First-principles data

## Nb$_{5}$SiAs$_{2}$ in I4/mcm
DFT (PBEsol) results
elastic constant C33: 293.3 GPa
elastic constant C44: 97.08 GPa
Poisson's ratio (Hill average): 0.276
longitudinal speed of sound in a polycrystal: 6.429 km/s
transverse speed of sound in a polycrystal: 3.577 km/s
elastic Debye temperature: 471.3 K

## Hg$_{2}$SeTe in Pmn2$_{1}$, (100) surface plane, 6.7 Å thick film
DFT (PBEsol) results
electron affinity: 4.38 eV

## Fe2Co3Pt5 in P4/mmm
hybrid DFT (HSE06) results
calculated band gap: 0.00 eV

## Hf$_{3}$Ge$_{2}$ in P4/mbm
optB88-vdW results
density of states within about 0.2 eV of the Fermi level: 0.684 states/eV per atom